amorphous InGaZnO4, O atom (bonded to 2 In, 1 Ga and 1 Zn; 3.07 Å from the defect) at interstitial H (charge -1; as a hydroxyl; nearest metals Zn at 2.6 Å, Zn at 2.7 Å, In at 2.7 Å, In at 2.9 Å and Zn at 3.4 Å) / HSE06 on r²SCAN geometries (remark: such values missed their lab check; a learned potential made the glass; it may ionize in a larger cell; metals trap two of the electrons, and in HSE06 such forms are almost never as stable as charge +1) / quadrupole coupling C_Q of ¹⁷O 2.33 MHz
amorphous In-Ga-Zn oxide (In:Ga:Zn = 1:1:4), O atom (bonded to 1 Ga and 2 Zn; 3.30 Å from the defect) at an O vacancy (charge 0; the missing O was bonded to 2 In and 2 Zn; nearest metals In at 1.8 Å, In at 2.2 Å, Zn at 2.4 Å, Zn at 3.0 Å and Zn at 3.4 Å) / r2SCAN (remark: such values missed their lab check; a learned potential made the glass; it may ionize in a larger cell) / quadrupole coupling C_Q of ¹⁷O 2.88 MHz / field-gradient asymmetry η 0.83
amorphous In-Zn-O with In:Zn = 1:2, O atom (bonded to 2 In and 2 Zn; 3.69 Å from the defect) at interstitial H (charge -1; as a hydroxyl; nearest metals Zn at 2.3 Å, Zn at 2.4 Å, Zn at 2.5 Å, In at 2.8 Å and Zn at 3.0 Å) / r2SCAN (remark: such values missed their lab check; a learned potential made the glass; metals trap two of the electrons, and in HSE06 such forms are almost never as stable as charge +1) / quadrupole coupling C_Q of ¹⁷O -3.30 MHz / field-gradient asymmetry η 0.77
amorphous mixed oxide of indium, gallium and zinc in the atomic proportions 4:2:3, O atom (bonded to 2 In, 1 Ga and 1 Zn at 1.86 to 2.33 Å), defect-free, quenched sample 3 / LAK on r²SCAN geometries (remark: such values missed their lab check; a learned potential made the glass) / quadrupole coupling C_Q of ¹⁷O -2.43 MHz